r2SCAN meta-GGA run on orthorhombic Ag1 B2 Ti2 (Cmmm) finished: lowest optical phonon at the zone centre (negative if imaginary) = 145.5 cm⁻¹
DFT (PBEsol) run on cubic F6 Ni1 Zr1 (Fm3̄m), -1.5% biaxial strain in the (001) plane finished: lowest optical phonon at the zone centre (negative if imaginary) = -75.90 cm⁻¹
HSE06 hybrid DFT run on In2N (R-3m) finished: lowest optical phonon at the zone centre (negative if imaginary) = 35.33 cm⁻¹
MACE-MPA-0 (machine-learned potential) run on monoclinic ordered In₀.₅Ga₀.₅As (Cm), -0.75% biaxial strain in the (001) plane finished: lowest optical phonon at the zone centre (negative if imaginary) = 44.17 cm⁻¹
DFT (PBEsol) run on orthorhombic N3 Ti4 (Cmmm), -1.5% uniaxial strain along [010] finished: lowest optical phonon at the zone centre (negative if imaginary) = 227.9 cm⁻¹
r2SCAN meta-GGA run on Mg2PbGePAs3 (P1), on the lattice of Mg2SnPbPAs3 finished: lowest optical phonon at the zone centre (negative if imaginary) = 67.84 cm⁻¹
r2SCAN meta-GGA run on half-Heusler HfPtGe, +2.4% uniaxial strain along [001] finished: lowest optical phonon at the zone centre (negative if imaginary) = 162.7 cm⁻¹, mean lattice thermal conductivity at 300 K = 16.97 W/(m K), lattice thermal conductivity across the c axis at 300 K = 17.10 W/(m K), lattice thermal conductivity along the c axis at 300 K = 16.71 W/(m K), mean lattice thermal conductivity at 300 K with a single isotope of each element = 17.53 W/(m K)
r2SCAN meta-GGA run on trigonal Al2 La1 Pt2 Sc1 (P3̄m1) finished: lowest optical phonon at the zone centre (negative if imaginary) = 66.26 cm⁻¹